Calculated properties

With harmonic transition-state theory on optB88-vdW//rev-vdW-DF2, we obtain for the TiSi(210) surface reaction SiClI3* → SiClI2* + I* (Si-terminated slab, cell edges b < c < a) (remark: the same calculation in rev-vdW-DF2 missed its lab check on barriers; it probably has a faster way to split) a lg(k_rev/s⁻¹) at 300 °C, site-normalised, unit coverages of 4.3 and a log10 of the probability of reaction per surface impingement from the gas at 300 °C of 0.0.

Calculations on the point defect Mo_Ni in CaF2-type NiSi2 with r2SCAN (remark: not checked against measurements) yield an elastic dipole P, with Pij = P δij (positive for expansion of the host) of 7.9 eV.